Computed values

crystal	case	method	remark	result
elementary step CCHCHCHC* → CHCHCHC* + C* over Ru(0001) in the presence of 3.9 preadsorbed N* per nm²	slab cell with a surface area of 1.02 nm²	harmonic transition-state theory on rev-vdW-DF2	this method missed its lab check on clean surfaces' barriers; the layer rearranges into a higher form than its reference, and a lower one may exist; the search may have missed a lower arrangement of the layer	log10(kf/s⁻¹) at 200 °C -6.1; log10(kf/s⁻¹) at 300 °C -2.8; log10(kf/s⁻¹) at 400 °C -0.4; log10 of the reverse reaction rate per site in s⁻¹ at unit coverages and 300 °C 6.2
surface reaction N(CH₃)₂(ads) + CH₃OH(ads) → HN(CH₃)₂(ads) + CH₃O(ads) on Mo(110)	-	harmonic transition-state theory on r2SCAN+rVV10//rev-vdW-DF2	the same calculation in rev-vdW-DF2 missed its lab check on barriers	lg(kf/s⁻¹) at 200 °C, site-normalised, unit coverages 7.3; lg(kf/s⁻¹) at 300 °C, site-normalised, unit coverages 8.2; lg(kf/s⁻¹) at 400 °C, site-normalised, unit coverages 8.8; log10 of the reverse reaction rate per site in s⁻¹ at unit coverages and 300 °C 1.7